ZrS2 (space group R-3m), at 2 GPa by PBEsol on HSE06 bands+SOC → isotropically averaged electron mobility μ_e at 300 K 77.48 cm² V⁻¹ s⁻¹, 300 K electron mobility parallel to the basal plane 84.49 cm² V⁻¹ s⁻¹, electron mobility (∥ c, 300 K) 63.46 cm² V⁻¹ s⁻¹, orientation-averaged mobility of holes at 300 K 33.98 cm² V⁻¹ s⁻¹, mobility of holes parallel to the basal plane at T = 300 K 14.79 cm² V⁻¹ s⁻¹, μ_h along c at 300 K 72.36 cm² V⁻¹ s⁻¹; vs expt.: ZrS2 (C6 (CdI2 type), P-3m1): electron mobility = 4.3 cm²/(V s) (single crystal, 1.1e+18 carriers per cm³, in the basal plane, 298 K, Hall mobility, n-type)
Pt3B2 (space group #167) by HSE06 hybrid DFT → DOS near E_F (about ±0.2 eV) 0.111 states/eV per atom
ordered Cd0.25Zn0.75S0.75Te0.25 (space group #8) by r2SCAN meta-GGA → lowest q = 0 optical phonon frequency ν_opt (minus sign if imaginary) 30.92 1/cm
BaCa3Ir2Ag2N2 (space group Fmmm) by r2SCAN meta-GGA → formation energy per atom -0.57 eV per atom
PdIrO2 (space group #166) by PBEsol+DMFT (remark: doubtful: differences from other cells or methods may come from unequal k-meshes, smearings or other settings) → largest persistent d-electron local moment in the paramagnet 0.164 μ_B, maximum equal-time d-shell moment 0.779 μ_B, quasiparticle mass renormalisation 1.124
AlZnAgSe3 (space group #8) by DFT (PBEsol) → formation energy per atom -0.58 eV per atom
Ga3ZnPt4Ge4 (space group #215) by r2SCAN meta-GGA → DOS near E_F (about ±0.4 eV) 0.314 states/eV per atom
BiNa2Cs (space group #225) by PET-OMat-S (machine-learned potential) → formation energy per atom -0.32 eV per atom
ZnLiCsSe2 (space group #119) by r²SCAN+D3(BJ) → static dielectric constant 8.9
NbAu3Se3Te (space group #160) by r²SCAN+D3(BJ)-ATM → lowest q = 0 optical phonon frequency ν_opt (minus sign if imaginary) 28.84 1/cm, mean clamped-ion dielectric constant 8.497, orientationally averaged refractive index in the long-wavelength limit 2.915
vacancy-ordered double perovskite Rb2SeBr6 by r²SCAN+D3(BJ) (remark: doubtful: it includes the strain energy of another functional's geometry) → formation energy per atom -1.25 eV per atom
NiNb2 (space group #140) by DFT (PBEsol) → bulk resistivity at room temperature 61.2 μΩ cm
Sc6Ga2O (space group Fm-3m) by DFT-LDA → formation energy per atom -1.13 eV per atom
Al2GaPAs2 (space group #156), biaxially strained by +1.2% in the (0001) plane by HSE06 hybrid DFT → computed bandgap 2.04 eV
ScTe (space group P4/nmm) by DFT (PBEsol) → bulk resistivity at room temperature 37.3 μΩ cm
CuAu-type IrNb, biaxially strained by -0.8% in the (110) plane by r2SCAN meta-GGA → perpendicular strain ε_⊥ along the (110) normal 1.113 %
ordered K0.25Na0.25Li0.5BeSb (space group #12) by r2SCAN meta-GGA → orientationally averaged refractive index in the long-wavelength limit 3.033
Ga2AlNSb2 (space group Imm2) by HSE06 hybrid DFT → computed bandgap 0.00 eV
SnMg3SrN4 (space group #8) by DFT-LDA (remark: doubtful: it includes the strain energy of another functional's geometry) → formation energy per atom -0.85 eV per atom
MoTi5 (space group #65) by PET-OMat-S (machine-learned potential) → lowest q = 0 optical phonon frequency ν_opt (minus sign if imaginary) 85.83 1/cm
ordered Al0.4In0.2Ga0.4As (space group #8), biaxially strained by -1.2% in the (010) plane by PET-OMAD-S+D3(BJ) (machine-learned potential) → strain energy 2.822 meV atom⁻¹, mean in-plane stress (negative in compression) -1.635 GPa
Al2HfSi (space group #139) by HISS+SOC → DOS near E_F (about ±0.2 eV) 0.295 states/eV per atom, mean Fermi velocity ⟨v_F⟩ 7.251 10⁵ m/s
ZnBa4 (space group #139) by r2SCAN meta-GGA → formation energy per atom -0.06 eV per atom
Zn2InMo (space group #123) by r2SCAN meta-GGA (remark: doubtful) → mean Fermi velocity ⟨v_F⟩ 5.911 10⁵ m/s